Compound; Symmetry; Functional; V/N [A^3/atom]
TiSnS2Se2; Cm; rVV10; 23.8
Mn2Co4SiGe; P4/mmm; MACE-MPA-0 (machine-learned potential); 11.4